Crystal, Space group, System, Method, Result
ordered GaTe0.5Se0.5, -, "free-standing 2D crystal, parallel-stacked bilayer with Te in the hollow position", HSE06@PBE, theoretical band gap 1.7 eV
Fe2NiPtB4, Pm, 1 + 1 superlattice, GGA-PBEsol, mean distance from Ni to its 7 nearest neighbours 2.135 Å; mean distance from Pt to its 7 nearest neighbours 2.241 Å
PtS2, -, "sheet, two layers, parallel, S over Pt", PBE+D3(BJ), electron affinity 4.7 eV
Hf2TiCrN4, P-3m1, 2 + 2 superlattice, PET-OMat-S (machine-learned potential), volume 11 Å³/atom